First-principles data

crystal & method & remark & ionisation constant pKa at 25 °C \\
\hline
loss of H⁺ from [WO$_2$F$_3$(H$_2$O)]⁻ to give [WO$_2$F$_3$(OH)]²⁻ in aqueous solution & LC-ωPBE-D3(BJ)/SMD//B3LYP-D4 with no outer waters and a literature proton hydration energy & the same calculation in ωB97M-V/SMD missed its lab check; the method's mean absolute error on like measurements is 4.1 log units & 8.7 \\